Calculated properties

1. SnSi5Ge6 (Pm), neutral Si-on-Ge antisite (site 6 of 6), 24-atom cell, from the pure elements: AM05 (remark: doubtful: it includes the strain energy of another functional's geometry) defect formation energy -0.03 eV
2. triclinic Cd12S10TeSe (P1): r²SCAN calculated band gap 1.22 eV
3. orthorhombic chromium molybdenum silicide (Cr2MoSi) (Ama2): PBE mean distance from Mo to its 14 nearest neighbours 2.715 Å
4. NaLi5 (P-3m1): PET-MAD-S 1.6 (machine-learned potential) energy of formation 0.03 eV per atom
5. rhombohedral HfNCl (R-3m), F_i^{×} center, 24-atom simulation cell: PBE+D3(BJ) net spin moment of the cell 0.969 μB, largest spin moment on one atom 0.331 μB
6. rhombohedral tantalum sulfide (TaS2) (R-3m): r2SCAN+rVV10 density of states within about 0.2 eV of the Fermi level 0.451 states/eV per atom, mean Fermi velocity 5.735 10⁵ m/s
7. Zr3HfO8 (Amm2), neutral Li interstitial, 24-atom cell: PBE largest shift of a host atom 0.271 Å
8. Fe (Fm-3m), (111) surface, 13.8 Å film: PBEsol (remark: doubtful) work function 5.28 eV [lab value: Fe (bcc, Im-3m): work function = 4.81 eV (single crystal, (111) face, photoemission)]
9. rhombohedral GeBi2S2Te2 (R3m), two-dimensional crystal, layer number N = 1: rev-vdW-DF2 (remark: doubtful) electron affinity 5.40 eV
10. (010)-oriented monoclinic Zr3Hf3SiC2N3 surface (Cm), 15.0-Å-thick slab: r²SCAN work function 2.88 eV
11. K5Cl3Br2 (C2/m): PBE lattice constant a 15.29 Å, lattice constant b 4.599 Å, lattice constant c 11.28 Å, β of the conventional cell 119.5 °
12. SrCl2, (010) film, about 13 Å thick, with Br for the outermost Cl: revPBE+D3(BJ) electron affinity 2.29 eV
13. monoclinic Mo4Se7Te (Pm): HSE06@PBE calculated widest gap near the Fermi level 1.125 eV, calculated gap between filled and empty levels 1.125 eV
14. orthorhombic titanium tungsten germanide (Ti2WGe6) (C222), (001) slab, 6.7-Å-thick slab: PBEsol work function 4.08 eV
15. pyrite-type AuSb2, Bi_Sb center, 1 of 16 replaced: r²SCAN lattice constant a 6.747 Å, mean distance from the doped site to its 4 nearest neighbours 2.895 Å, change in volume per atom 0.718 %
16. orthorhombic tantalum oxide (Ta2O5) (Pmmn), (010) slab, 19.7-Å-thick slab: revPBE electron affinity 4.31 eV [lab value: Ta2O5 (phase not stated): electron affinity = 3.3 eV]